When migration of the H interstitial in copper dialuminide [I4/mcm] is calculated with RPBE on rescaled r²SCAN geometries (remark: not checked against measurements; in at least one functional the barrier is too small to resolve), the migration barrier for diffusion along [001] (without zero-point energy) is 0.09 eV and the migration barrier for diffusion along [001] (with zero-point energy from r2SCAN) is 0.04 eV.